Computed values

compound	symmetry	system	functional	remark	result
ferroelectric orthorhombic HfO2	-	pair made of N on the O site and La on the Hf site (N_O–La_Hf), charge +1, at a 3-fold site of O, C1 symmetry, local vibrational mode: the only one, mainly a stretch of O-N	RPBE at r2SCAN's lattice	its lab check passed, but had no case like this	harm. freq. 984 cm⁻¹
surface-hydroxylated α-Al2O3(0001) with bridge-bonded OH at an areal density of 15.3 nm⁻²	-	band of the umbrella of CH3 bonded to C (one mode per cell) at the reacting site after the step O-SiMe3* + ZnEt2 → O-ZnEt* + SiMe3Et (earlier: SiMe3(NMe2) binds at O-H and loses NMe2 as HNMe2), 1.4 nm² cell	GGA-PBEsol	such values missed their lab check in r2SCAN+rVV10; another conformer than in r2SCAN+rVV10; the product may have lower forms	harm. freq. 1328 cm⁻¹
Ge(100)-(2×1) with 0.5 ML SH and 0.5 ML H (one of each on every dimer, SH all on one side of the row)	-	band of the Mo-S stretch of S bonded to Ge and Mo (one mode per cell) at the reacting site after the step S-H* + MoO2Cl2 → S-MoO2Cl* + HCl, 1.3 nm² cell	GGA-PBEsol	the product may have lower forms	harm. freq. 443 cm⁻¹
NH2/NH-terminated β-Si3N4(0001) (6.0 NH2 nm⁻², 6.0 NH nm⁻²)	-	band of the free N-H stretch of hydrogen-bonded NH2 bonded to Si (one mode per cell) at the reacting site after the step N-HfCl2(NH2)* + NH3 → N-HfCl(NH2)2* + HCl (earlier: HfCl4 binds at N-H and loses Cl as HCl, then NH3 replaces the grafted group's Cl with NH2, releasing HCl), 1.5 nm² cell	rev-vdW-DF2	such values missed their lab check in r2SCAN+rVV10; the product may have lower forms	harm. freq. 3444 cm⁻¹
α-cristobalite SiO2(101) with 4.9 single silanols per nm²	-	band of the rock of CH3 bonded to Si (mixed with the motion of the slab's own bonds; the 3rd highest in wavenumber of 3 such; one mode per cell) at the reacting site before the step O-SiMe3* + AlCl3 → O-AlCl2* + SiMe3Cl (earlier: SiMe3(NMe2) binds at O-H and loses NMe2 as HNMe2), 1.6 nm² cell	r2SCAN+rVV10	such values missed their lab check in r2SCAN+rVV10; less sure, as it couples to atoms that were held	harm. freq. 665 cm⁻¹; ν̃_harm with H replaced by ²H 501 cm⁻¹
Ru(0001), with a quarter layer of O in hcp hollows (2×2)	-	band of the Pt-C stretch of CH bonded to two C and Pt (mixed with the skeletal bend at CH bonded to two C and Pt; one mode per cell) at the reacting site after the step Pt(MeCp)Me3 → C9H15Pt* + H* (Pt(MeCp)Me3 dissociates at a C-H bond of the ring's methyl), 1.0 nm² cell	GGA-PBEsol	such values missed their lab check in r2SCAN+rVV10; the product may have lower forms	harm. freq. 313 cm⁻¹
otherwise H-passivated (110) surface of Si	-	band of the rock of SiH2 bonded to C and Ge (mixed with the rock of CH3 bonded to Si; one mode per cell) at the reacting site after the step SiH3CH3(g) → SiH2CH3* + H* (at two bonded surface atoms (bare Ge and bare Ge)), 1.3 nm² cell	rev-vdW-DF2	the product may have lower forms	harm. freq. 440 cm⁻¹
GaN	-	pair made of Li at an interstitial site and B on the Ga site (Li_i–B_Ga), charge +1, Cs symmetry, local vibrational mode: the 7th highest of 9, in a phonon gap	r²SCAN	its lab check passed, but had no case like this	harm. freq. 426 cm⁻¹; harmonic frequency with ⁶Li replacing ⁷Li at the defect's Li site 427 cm⁻¹; harmonic wavenumber ν̃ after ¹¹B → ¹⁰B isotope substitution of the defect boron atom 432 cm⁻¹
ZnO	-	pair made of a missing Zn atom and N on the O site (v_Zn–N_O), charge -2, Cs symmetry, local vibrational mode: the 3rd highest of 3, in a phonon gap	r²SCAN	its lab check passed, but had no case like this	harm. freq. 316 cm⁻¹; harmonic frequency ω with nitrogen-15 substituted for the defect's nitrogen-14 atom 312 cm⁻¹
amorphous InGaZnO4 with 6.9 OH per nm²	-	band of the antisymmetric C-H stretch of CH3 bonded to C (4 modes per cell) at the reacting site after the step O-AlMe(OiPr)* + H2O → O-Al(OH)(OiPr)* + CH4 (earlier: AlMe2(OiPr) monomer binds at O-H and loses Me as CH4), 1.2 nm² cell	rev-vdW-DF2	such values missed their lab check in r2SCAN+rVV10; one small patch, and a learned potential made the glass; the product may have lower forms	intensity-weighted centroid of the harmonic frequencies 3008 cm⁻¹
zinc-blende ZnS	F-43m	interstitial H, charge +1, C3v symmetry, local vibrational mode: the 3rd highest of 4 found about its light atoms, 2-fold degenerate, in a phonon gap	r²SCAN	its lab check passed, but had no case like this; less sure, as it changed much with one k-point	harm. freq. 245 cm⁻¹; harmonic frequency with the defect's H replaced by D 232 cm⁻¹
4H-SiC	P63mc	pair made of Mg on the Si site and B on the Si site (Mg_Si–B_Si), 4H polytype, charge -1, C1 symmetry, local vibrational mode: the 3rd highest of 3, mostly of atoms other than the defect's B, in a phonon gap	RPBE at r2SCAN's lattice	its lab check passed, but had no case like this; the ground state's spin is unsure	harm. freq. 650 cm⁻¹